Formula & Space group & Case & Theory & Remark & Highest optical phonon frequency at Γ [cm⁻¹] \\
\hline
Ge1 O4 Sn1 & Cmmm, orthorhombic & shear strain of +0.75% between the [010] and [001] directions & PBE & without LO-TO splitting & 744 \\
Al1 In1 Sb2 & P3m1, trigonal & -1% uniaxial strain parallel to [11$\bar{2}$0] & PET-OMAD-S (machine-learned potential) & without LO-TO splitting & 298 \\
Cd1 Cu1 O2 & P$\bar{4}$m2, tetragonal & - & PBEsol & without LO-TO splitting & 565 \\
Al1 As1 Bi1 In1 & P3m1, trigonal & - & r2SCAN & without LO-TO splitting & 279 \\